Computed values

$\mathrm{Ti_{Si}}$-$\mathrm{Si_{C}}$ in 4H-SiC (4H polytype, charge -1, spin 1/2, on the quasi-cubic site of C and the quasi-cubic site of Si, about Cs symmetry, nucleus: Ti with 4 C at 1.98 to 2.36 Å and 3 Si at 2.35 to 2.64 Å, part of the defect and with the most spin) was studied in HSE06, where its net spin on the atom (in its Voronoi cell) equals 0.650 electrons, its net s spin on the atom (in its PAW sphere) equals 0.006 electrons, its net p spin on the atom (in its PAW sphere) equals 0.007 electrons and its net d spin on the atom (in its PAW sphere) equals 0.587 electrons. Within RPBE, an individual manganese atom adsorbed on the (0001) surface of titanium under an equibiaxial compressive strain of 1.5% (remark: not checked against measurements; the adatom is metastable, as it's lower once it enters or rearranges the surface; functionals disagree on its spin) is found to have a hopping diffusion barrier in the easiest direction of 0.014 eV. diffusion of the pair of substitutional Cl and a vacancy on Si sites along the (101) twin boundary in C54 TiSi2 (axes ordered a < b < c) was studied in RPBE (remark: not checked against measurements), where its migration barrier (along [010]) equals 2.25 eV, its migration barrier (along [-101]) equals 2.28 eV, its migration barrier in the easiest direction minus the bulk's equals 1.13 eV and its migration barrier in the easiest direction minus the bulk's, plus the segregation energy equals -0.18 eV. Within optB88-vdW//rev-vdW-DF2, the dissociation of Ni(CH$_3$C(O)CHC(CH$_2$)O)* into Ni* and CH$_3$C(O)CHC(CH$_2$)O* on Al-terminated Ni$_2$Al$_3$(10$\bar{1}$1) (remark: this method puts whole depositions too far uphill) is found to have a reaction energy (each species adsorbed separately) of -0.72 eV. The band of the antisymmetric Si-C stretch of CH3 bonded to Si (mixed with the rock of CH3 bonded to Si; the lower in wavenumber of 2 such; one mode per cell) at the reacting site after the step N-H* + SiMe3(NMe2) → N-SiMe2(NMe2)* + CH4 on β-Si3N4(0001) with 6.0 NH2 and 6.0 NH per nm² (1.5 nm² cell) was studied in rev-vdW-DF2 (remark: the product may have lower forms), where its mean length of the stretching bonds equals 1.883 Å. Within optB88-vdW//rev-vdW-DF2, the reaction ScCp3* → ScCp2* + (Cp)* on Al/Sc-terminated Al3Sc(111) precovered with 10.3 Sc per nm² (2.03 nm² cell) (remark: the same calculation in rev-vdW-DF2 missed its lab check on clean surfaces' barriers; the program warned about an electronic state; only an estimate, as no saddle converged) is found to have an energy of the transition state relative to the gas-phase reactant of -3.65 eV. Vacancy-mediated migration of Ga in MoP (P$\bar{6}$m2, hexagonal) (substitutional on the P site, paired with V_P) was studied in r2SCAN (remark: this method missed its lab check), where its activation energy of diffusion at a fixed vacancy concentration equals 1.95 eV. an interstitial Ni atom in organosilicate glass (SiCOH) with one methyl per three Si atoms (charge state q = 0, arithmetic mean over cells) was studied in r2SCAN (remark: the glass is a bond-switching model), where its Bader charge of Ni (at the start of migration) equals -0.06 e, its net spin moment (at the start of migration) equals 0.0 μB, its distance from Ni to its nearest atom (at the start of migration) equals 1.79 Å and its strain energy of the glass (at the start of migration) equals 3.68 eV. Within r2SCAN ΔSCF, an O atom (neighbours Ga at 1.83 Å (which has 4 O), Ga at 1.95 Å (5 O), Zn at 2.14 Å (4 O), Zn at 2.37 Å (5 O); 2.97 Å from the defect) at an O vacancy (charge +2; the missing O was bonded to 2 Ga and 1 Zn; nearest metals Zn at 2.8 Å, Ga at 2.9 Å, Ga at 3.0 Å, Zn at 3.0 Å and Ga at 3.3 Å) in amorphous ternary oxide containing gallium and zinc in a mole ratio of 1 to 2 (remark: not checked against measurements; a learned potential made the glass; includes a lasting rearrangement of the glass; without the cell's charged background, about 0.2 eV higher per unit of positive charge) is found to have a core-level O 1s binding-energy shift (relative to its element's mean in the defect-free film) of 0.33 eV. Within ωB97M-V/C-PCM//B3LYP-D4, aqueous-phase HF attack cleaving the Ge–N linkage of the GeF$_3$-NH$_2$ cluster representing an oxidized germanium nitride surface (3 additional explicit water molecules, 1 M etchant, associative pathway, not the lowest path found) (remark: this method missed its lab check) is found to have a Gibbs energy barrier at 25 °C (largest rise from the reactants or any minimum reached first) of 96.2 kJ/mol. a ferroelectric Pca2_1 HfO$_2$(001) film sandwiched between Ti-terminated TiN(111) electrodes under short-circuit conditions (8 cation planes thick, rock-salt TiN strained to fit the film, abrupt single-domain model, polarization counted from cubic fluorite, polarized from bottom to top, with one O moved from the film's outermost layer into the electrode at the top interface, one per 79 Å², neutral cell) was studied in r2SCAN+rVV10 (remark: not checked against measurements; an electrode reconstructed; the defect may be spread over several sites), where its distance from the emptied site to the nearest Ti (after relaxation) equals 2.08 Å, its distance from the emptied site to the nearest O (after relaxation) equals 1.90 Å, its distance from the emptied site to the nearest N (after relaxation) equals 1.78 Å, its distance from the emptied site to the nearest Hf (after relaxation) equals 1.76 Å, its distance from the moved O to the nearest Ti (after relaxation) equals 2.11 Å and its distance from the moved O to the nearest N (after relaxation) equals 2.92 Å. The reaction O-Al(iBu)2* + H2O → O-Al(iBu)(OH)* + isobutane (co-reactant's ligand exchange; following O-H* + Al(iBu)3 → O-Al(iBu)2* + isobutane; the grafted Al is bonded to one O and one OH of the surface) on hydroxylated α-Al$_2$O$_3$(0001), with 15.3 bridging OH per nm² (A$_{cell}$ = 1.37 nm²) was studied in HSE06-D3(BJ)//r2SCAN+rVV10, where its computed gap of the thin slab with its surface states (before the step) equals 4.54 eV, its highest occupied level of the slab (before the step, relative to vacuum) equals -5.69 eV, its lowest unoccupied level of the slab (before the step, relative to vacuum) equals -1.15 eV, its computed gap of the thin slab with its surface states (at the transition state) equals 4.39 eV, its computed gap of the thin slab with its surface states (after the step, with any gaseous product gone) equals 5.22 eV and its highest occupied level of the slab (after the step, with any gaseous product gone, relative to vacuum) equals -6.17 eV. Within optB88-vdW//rev-vdW-DF2, SiH3 adsorbed on Ru(0001) precovered with 6.9 Cl per nm² (1.02 nm² cell) (remark: the same calculation in rev-vdW-DF2 missed its lab check on clean surfaces) is found to have a formation energy (against SiH4(g) and H2(g)) of -0.87 eV and a change in adsorption energy from the clean surface (positive if weaker) of 1.51 eV. The point defect $\mathrm{Bi_{Cd}}$ in zinc blende CdS (Δμ$_i$ = 0 for all elements, relative to the elemental phases) was studied in rev-vdW-DF2 with HSE06 band edges (remark: not checked against measurements), where its formation energy with Fermi level in mid gap equals 0.98 eV and its most stable charge with Fermi level in mid gap equals 1 e. Within DD-PBE0, H interstitial in amorphous In-Al-O (In:Al = 2:1) (remark: a learned potential made the glass; not checked against measurements) is found to have a standard deviation over sites of the lowest single-hop barrier (charge +1, the proton moves to another O) of 0.21 eV. Within PBEsol ΔSCF on r2SCAN+rVV10 geometries, a C atom (in C2H7NOSb; bonded to 3 H and N; C-N 1.46 Å) of the adsorbed product of the step O-Sb(NMe2)2* + H2O → O-Sb(NMe2)(OH)* + HNMe2 (earlier: Sb(NMe2)3 binds at O-H and loses NMe2 as HNMe2) on SiO$_2$(101) (α-cristobalite, single SiOH: 4.9 nm⁻²) (coverage 0.61 × 10¹⁴ cm⁻²) (remark: not checked against measurements; the product may have lower forms; less sure, as electrons probably drifted into a level that the hole pulls down) is found to have a core-level C 1s binding-energy shift (relative to C bonded to 3 H and N in gaseous Sb(NMe2)3) of 0.55 eV.